compound & system & theory & remark & thermochemical threshold at 0 K [eV] \\
\hline
the gas-phase dissociative ionization e⁻ + GeMe3(OSiMe3) → GeMe2(OSiMe3)⁺ + CH3 + 2 e⁻ & - & ωB97M-V//ωB97X-D3(BJ) & not checked against measurements & 9.60 \\
reaction WF3(OH)(g) + e⁻ → WF3(g) + OH⁺(g) + 2e⁻ & - & r2SCAN-D4//ωB97X-D3(BJ) & not checked against measurements; a ground state's spin is unsure & 17.60 \\
process H2NO(g) + e⁻ → NH2(g) + O⁺(g) + 2e⁻ & - & PBE0-D3(BJ)//ωB97X-D3(BJ) & not checked against measurements & 17.79 \\
gas-phase ion-pair formation e⁻ + NiF(acac) → Ni(acac)⁺ + F⁻ + e⁻ & acac: acetylacetonato & ωB97M-V//ωB97X-D3(BJ) & not checked against measurements & 8.54 \\
gas-phase dissociative ionization e⁻ + SnMe(SiH3) → Sn(SiH3)⁺ + CH3 + 2 e⁻ & - & PBE0-D3(BJ)//ωB97X-D3(BJ) & not checked against measurements & 9.39 \\
gas-phase dissociative electron attachment e⁻ + n-C3F7OCF=CF2 → CF3CFCF2OCFCF2⁻ (rearranged) + F & parent molecule: perfluoro(propyl vinyl ether) & PBE0-D3(BJ)//ωB97X-D3(BJ) & not checked against measurements & 1.49 \\
polar dissociation of an isolated WCl2(OH) molecule to WCl(OH)⁺ and Cl⁻ by electron impact & - & CCSD(T)//ωB97X-D3(BJ) & not checked against measurements & 8.17 \\
gas-phase dissociative ionization e⁻ + MgCpH → MgCp + H⁺ + 2 e⁻ & - & B2GP-PLYP-D3(BJ)//ωB97X-D3(BJ) & not checked against measurements & 16.51 \\
process WOCl(g) + e⁻ → WO(g) + Cl⁺(g) + 2e⁻ & - & B2GP-PLYP-D3(BJ)//ωB97X-D3(BJ) & not checked against measurements; a ground state's spin is unsure & 17.36 \\
gas-phase dissociative electron attachment e⁻ + IrCp(CO)2 → Ir(CO)2 + Cp⁻ & - & PBE0-D3(BJ)//ωB97X-D3(BJ) & not checked against measurements & 2.40 \\
the gas-phase ion-pair formation e⁻ + CoCl2(NH2) → CoCl(NH2)⁺ + Cl⁻ + e⁻ & - & B2GP-PLYP-D3(BJ)//ωB97X-D3(BJ) & not checked against measurements; an electronic state is unsure; a ground state's spin is unsure & 7.61 \\
electron-attachment-induced fragmentation of vapor-phase TeOF4 into TeOF3⁻ and neutral F & - & CCSD(T)//ωB97X-D3(BJ) & not checked against measurements & -1.29 \\
gas-phase dissociative ionization e⁻ + ZnH(hmds) → ZnH + hmds⁺ (rearranged) + 2 e⁻ & hmds: bis(trimethylsilyl)amido & ωB97M-V//ωB97X-D3(BJ) & not checked against measurements & 9.60 \\
the gas-phase dissociative electron attachment e⁻ + SnF4(C2H4) → SnF4⁻ + C2H4 & - & B2GP-PLYP-D3(BJ)//ωB97X-D3(BJ) & not checked against measurements & -2.11 \\
gas-phase dissociative electron attachment e⁻ + CuCp(N2) → Cu(N2)⁻ + Cp & - & r2SCAN-D4//ωB97X-D3(BJ) & not checked against measurements & 2.55 \\
gas-phase dissociative electron attachment e⁻ + TiCp(NH2)3 → Ti(NH2)3 + Cp⁻ & - & PBE0-D3(BJ)//ωB97X-D3(BJ) & not checked against measurements & 1.47 \\